* clean GaN(0001̄)-(2×2) with Ga adatoms, reaction B(C2H5)3(g) → B(C2H5)2* + C2H5* (dissociative adsorption; B(C2H5)2 goes to the N rest atom and C2H5 to the Ga adatom) at an adatom and the nearest rest atom (bare Ga and bare N), 1.05 nm² cell: RPBE//r2SCAN+rVV10 (remark: not checked against measurements) adsorption energy prior to reaction, negative for binding 0.68 eV, ΔE_rxn from the separated reactants to the product -1.48 eV
* Si(110), with one H on each top Si atom, then modified (added HCl: 4.8 per nm²), recoil ejection of SiHCl2 from the surface, kick along the outward normal to the group SiHCl2 as a whole, which has 1 Si-Si bond to the surface and whose Si lies 1.91 Å below the highest atom, 1.25 nm² cell at 0 K, one trajectory after a recoil of 4.862 eV: r2SCAN molecular dynamics (remark: may be off, as the trajectory didn't conserve energy well) sum of the sphere-projected local magnetic moments on the SiHCl₂ at 18.39 fs 0.00 μ_B, sum of the sphere-projected local magnetic moments on the SiHCl₂ at 35.99 fs 0.00 μ_B, sum of the sphere-projected local magnetic moments on the SiHCl₂ at 55.79 fs 0.00 μ_B, sum of the sphere-projected local magnetic moments on the SiHCl₂ at 82.19 fs 0.00 μ_B, sum of the sphere-projected local magnetic moments on the SiHCl₂ at 117.39 fs 0.00 μ_B, sum of the sphere-projected local magnetic moments on the SiHCl₂ at 299.99 fs 0.47 μ_B
* the gas-phase ion-pair formation e⁻ + Mg(SiMe3)Cl → Mg(SiMe3)⁺ + Cl⁻ + e⁻: ωB97M-V//ωB97X-D3(BJ) (remark: not checked against measurements) minimum energy thermochemically required for the reaction at 0 K 7.00 eV
* unpassivated clean GaN(112̄0) surface, neutral B atom on Ga's site, 1.14 nm² cell: RPBE//r2SCAN+rVV10 (remark: r2SCAN+rVV10 missed its lab check) surface segregation energy from the fifth atomic layer (negative if favorable) -1.84 eV, segregation energy from the fifth to the second atomic layer (negative if favourable) -0.36 eV, segregation energy E_seg in the third atomic layer relative to the fifth (negative if favourable) -0.01 eV, energy of segregation from the 5th to the 4th atomic layer (negative when favoured) -0.07 eV
* gaseous BCl2(NiPr2), name: dichloro(diisopropylamino)borane: r2SCAN-D4//ωB97X-D3(BJ) (remark: not checked against measurements; the ion is at best metastable; a dipole-bound anion wouldn't show in this basis) adiabatic electron affinity -0.33 eV
* reaction Cu(acac)2* → Cu(acac)* + acac* on Al-terminated θ-CuAl2(001) precovered with 1.1 acac per nm², 1.83 nm² cell, acac: acetylacetonate: r2SCAN+rVV10//rev-vdW-DF2 (remark: the same calculation in rev-vdW-DF2 missed its lab check on clean surfaces' barriers; the saddle has no imaginary mode on a rigid slab) energy of the activated complex relative to the reactant in the gas phase -4.66 eV
* perovskite SrTiO₃ supercell of 8 formula units with 1 Sr replaced by Bi and another 1 by Na, lowest arrangement found, stress-free, space group Pmm2, pseudocubic axes a ≤ b ≤ c: LDA (remark: not checked against measurements; functionals give different space groups; omits the quantum motion that keeps real SrTiO3 non-polar; includes local shifts around the defects) mean polar off-centring of titanium along the a axis 0.000 Å, mean Ti polar displacement ⟨ub⟩ 0.000 Å, c component of the average Ti polar displacement 0.097 Å
* clean Rh(111) surface, F atom (bonded to 3 Rh of the surface) of the adsorbed product of the step WF6 → WF5* + F*, coverage 1.01 per nm²: PBEsol ΔSCF on r2SCAN+rVV10 geometries (remark: not checked against measurements; the product may have lower forms) F 1s binding energy shift relative to F bonded to W in gas-phase WF₆ (work function of the adsorbate-free surface added) -5.27 eV
* cleavage of the Mo–O bond by aqueous HF₂⁻ in the MoO₂(OH)-OMoO₂OH cluster model of MoO₃, 3 further explicit waters, etchant at 1 mol/L, a path on which the metal first binds the new group: ωB97M-V/C-PCM//B3LYP-D4 (remark: this method missed its lab check; includes the metal's uptake of water; the metal may hold too few waters; forms with a further bridge, which can be much lower, were left out) ΔG of the product complex vs. separated reactants (25 °C) -66.8 kJ mol⁻¹
* gaseous MoCl5(NMe3), name: pentachloro(trimethylamine)molybdenum: binary-encounter-Bethe (BEB) theory on Hartree-Fock orbitals with an ωB97M-V threshold (remark: not checked against measurements; its ionization threshold is unsure) Maxwell-averaged electron ionisation rate coefficient ⟨σv⟩ at Te = 2 eV 4.4e-16 m³/s, Maxwell-averaged electron ionisation rate coefficient ⟨σv⟩ at Te = 3 eV 4.3e-15 m³/s, Maxwell-averaged electron ionisation rate coefficient ⟨σv⟩ at Te = 5 eV 3.2e-14 m³/s
* alpha-aluminium oxide (#167), Hf dopant on an Al site paired with a Hf dopant on an Al site, charge +1, spin 1/2, about D3 symmetry, nucleus: Hf with 6 O at 2.01 to 2.15 Å, part of the defect and with the most spin, mean of 2 alike: PBEsol on HSE06 geometries (remark: hardly checked against measurements for such a metal; the orbital term is left out, and may be large; the isotropic part lacks core polarization) ¹⁷⁷Hf isotropic hyperfine parameter a_iso 35.2 MHz, ¹⁷⁷Hf dipolar HFC A_dip (A∥ = A_iso + 2A_dip) 7.39 MHz
* clean InP(110) slab, Si atom (in Cl5Si2; bonded to 3 Cl and Si) of reacted Si2Cl6 (split into Cl5Si2 (on P) and Cl (on In)), coverage 0.68 per nm²: r2SCAN+rVV10 (remark: other products may be lower) min. Si-Cl bond distance 2.02 Å, longest Si–Cl bond 2.09 Å, d_Si-Si 2.38 Å, height above the topmost non-hydrogen atom of the adsorbate-free surface 3.0 Å
* surface reaction TiCl₄_ad → TiCl₃_ad + Cl_ad on Al-terminated Al₃Ti(110) in the presence of 17.1 coadsorbed H per nm², 1.4 nm² cell: harmonic transition-state theory on optB88-vdW//rev-vdW-DF2 (remark: the same calculation in rev-vdW-DF2 missed its lab check on clean surfaces' barriers; the search may have missed a lower arrangement of the layer; may be too fast, as any rise to the separated fragments isn't counted) log10 γ (reaction probability per gas-phase collision with the surface, no blocking by the layer, 300 °C) 0.0
* monoclinic ZrO2 (P21/c), Cr on Zr's site, charge 0, spin 1, about C1 symmetry, nucleus: Zr with 7 O at 2.06 to 2.28 Å, 3.27 Å from the atom with the most spin: r2SCAN on HSE06 geometries spin density integrated over the atom's Voronoi cell 0.006 electrons
* aqueous cleavage of the Si-O bond of SiF3-OAl(OH)3⁻ (a cluster model of a silicate of Al) by water (helped by H3PO4), 3 further explicit waters, etchant at 1 mol/L, an alternative to the lowest path found, associative path: LC-ωPBE-D3(BJ)/SMD//B3LYP-D4 (remark: this method missed its lab check; the metal has fewer neighbors than in many solids, so may react far more easily than its film; the metal may hold too few waters; forms with a further bridge, which can be much lower, were left out) Gibbs free energy barrier at 25 °C (largest rise from the reactants or any preceding minimum) 47.1 kJ mol⁻¹
* polar orthorhombic (Pca21) HfO2 with Al on 6.25% of the cation sites and Mo on 3.12% of the cation sites, stress-free, one quasi-random Hf29Al2MoO64 cell: r²SCAN (remark: not checked against measurements; uncertain, as one strain is very soft) isotropic aggregate bulk modulus, (KV + KR)/2 139 GPa, VRH shear modulus 90 GPa